First-principles data

## BaIrRhB₂ in I4̄m2, Irᵢ× defect, supercell of 25 atoms
r2SCAN results
max. displacement of host atoms: 3.087 angstrom

## MgZr₆N in P1̄, Zrᵢ× defect, supercell of 24 atoms
r2SCAN results
max. displacement of host atoms: 1.218 angstrom

## Nb₂WCrC₂ in P4mm, V_{W}× defect, supercell of 24 atoms
r2SCAN results
max. displacement of host atoms: 0.075 angstrom

## LaNiCu₁₁ in P1̄, Hᵢ× defect, supercell of 26 atoms
r2SCAN results
max. displacement of host atoms: 0.046 angstrom